Formula; Symmetry; Case; Theory; Minimum distance between the two cobalt atoms [Å]
CoN₂Ti₆Zn₅; Imma; large pair separation; r²SCAN; 4.012